Q: What does HSE06 give for the point defect Cu_Ti in rutile (TiO2) (charge -1, spin 1, about D2h symmetry, nucleus: Cu with 6 O at 1.99 Å, part of the defect and with the most spin) (remark: transition-metal guests' couplings missed their lab check; much of the isotropic part may be the PAW potential's error; the orbital term is left out, and may be large)?
A: The isotropic ⁶³Cu HFCC is -273 MHz.